First-principles data

compound	case	method	remark	result
reaction of F⁻(aq) with the low-k SiOCH model cluster Si(CH3)2F-OSiH3 that breaks the Si–O bond	explicit solvation by 3 further H2O, 1 mol dm⁻³ etchant, by an associative mechanism	LC-ωPBE-D3(BJ)/SMD//B3LYP-D4	this method missed its lab check; the change with temperature is unreliable	decadic logarithm of the Eyring–Polanyi rate per bond in s⁻¹ at 80 °C with etchant at 1 mol dm⁻³ -1.0
aqueous cleavage of the Si-O bond of Si(OH)3-OC2H5 (a cluster model of deposited SiO2) by HF2⁻	explicit solvation by 3 further H2O, 1 mol dm⁻³ etchant, by an associative mechanism	LC-ωPBE-D3(BJ)/SMD//B3LYP-D4	this method missed its lab check; the change with temperature is unreliable	decadic logarithm of the Eyring–Polanyi rate per bond in s⁻¹ at 80 °C with etchant at 1 mol dm⁻³ 3.3
the reaction CH* → C* + H* on Si-terminated IrSi(011) (axes b < a < c)	-	rev-vdW-DF2	not checked against measurements	reaction energy for separately adsorbed reactants and products 0.70 eV
gas-phase dissociative electron attachment e⁻ + MoO2(OiPr) → MoO2⁻ + OiPr	-	B2GP-PLYP-D3(BJ)//ωB97X-D3(BJ)	not checked against measurements	reaction threshold energy from thermochemistry at 0 K 2.83 eV
Cu2O(100) (native Cu oxide model, 5.6 bridging OH/nm²) vs. a-SiO2 (4.1 OH/nm²)	initial uptake of MoCl5 after the inhibitor aniline (100 Pa; a full layer wherever it stays), precursor partial pressure 10 Pa	transition-state theory on HSE06-D3(BJ)//r2SCAN+rVV10 (no better than guessing on published processes)	r2SCAN+rVV10 missed its lab check on sticking probabilities; first steps on ideal surfaces, not a film's selectivity; one patch of a glass that a learned potential made; the slab has a lower form; this approach missed its lab check on selectivity; uptake on SiO2 may be too low; uptake on oxidised Cu is rough	orders of magnitude in uptake-rate ratio, oxidized Cu over SiO2, at 250 °C -18.3; orders of magnitude in uptake-rate ratio, oxidized Cu over SiO2, at 400 °C -14.3; orders of magnitude in uptake-rate ratio, oxidized Cu over SiO2, at 550 °C -11.6
gaseous Ni(EtCp)(OH)	name: (ethylcyclopentadienyl)(hydroxo)nickel	ωB97M-V//ωB97X-D3(BJ)	not checked against measurements; spin-contaminated	vertical ionisation energy (VIE) 8.05 eV; adiabatic ionisation potential (AIP) 7.80 eV
Ni(111) with adsorbed CH3CH(CH2)OH	-	r2SCAN+rVV10//rev-vdW-DF2	the same calculation in rev-vdW-DF2 missed its lab check	formation energy E_f with respect to gaseous CH4, H2O and H2 2.19 eV
CH3C(CH)OH adsorbed on the Ni/Si-terminated NiSi(111) surface	-	RPBE//rev-vdW-DF2	the same calculation in rev-vdW-DF2 missed its lab check	formation energy E_f with respect to gaseous CH4, H2O and H2 3.52 eV
(OH + H)/Si(100)-(2×1) with one pair on every dimer and all pairs oriented alike along the row	gain peak (mostly the O-H stretch of OH bonded to Si) in the infrared difference spectrum (after less before, reacting groups only, field normal to the surface, 20 cm-1 line width) of the step O-H* + MoO2Cl2 → O-MoO2Cl* + HCl, slab model with a cell area of 1.2 nm²	r2SCAN+rVV10	not checked against measurements; this method's intensities are noisy on Si and Ge, and weak ones by twofold or more; the product may have lower forms	IR intensity gained per cell (single-line equivalent at equal height) 1.7 km/mol
antipolar orthorhombic (Pbca) HfO2 doped with 6.25 cat.% Fe, charge-compensated by oxygen vacancies on 1.56% of the O sites	0 GPa, Hf30Fe2O63 quasirandom supercell, single configuration	r2SCAN+rVV10	-	mean Bader net atomic charge on iron 1.86 e; mean Bader net atomic charge on hafnium 2.73 e; mean Bader net atomic charge on oxygen -1.36 e
one tin atom on an unsupported, defect-free monolayer of 1T-SnS2	-	rev-vdW-DF2 on r2SCAN+rVV10 geometries	the same calculation in r2SCAN+rVV10 missed its lab check; may not be converged; the highest hop lies on one face, not in the crossing	saddle-point energy for passing through, measured from the free-atom limit -0.97 eV
amorphous phase of In-Ga-Zn-O with 4:2:3 cation stoichiometry	O atom (bonded to 2 In, 1 Ga and 1 Zn; 2.71 Å from the defect) at interstitial H (charge -1; as H on metal; nearest metals In at 2.0 Å, In at 2.0 Å, In at 2.3 Å, Zn at 3.0 Å and Zn at 3.0 Å)	HSE06 on r2SCAN geometries	such values missed their lab check; a learned potential made the glass; usually not the lowest form at this charge; includes a lasting rearrangement of the glass	¹⁷O quadrupolar coupling constant C_Q 3.89 MHz